Simulation summary

compound  space group  system  method  result
BaMg2Au  R3m  -  r2SCAN meta-GGA  ρλ figure of merit for basal-plane transport 14.50 10⁻¹⁶ Ω m²; (ρλ)_c 24.61 10⁻¹⁶ Ω m²
Ru2Si  P-62m  on the lattice of Pd2Si  r2SCAN meta-GGA  magnetic moment per atom 0.27 μB/atom
Ti3NbPd8  Immm  -  PET-MAD-S 1.6 (machine-learned potential)  volume 15.4 A^3/atom
ScZrCu2Ga2  P-6m2, #187  with the lattice vectors of YZrCu2Ga2  HSE06 hybrid DFT  density of states within about 0.2 eV of the Fermi energy 0.564 states/eV per atom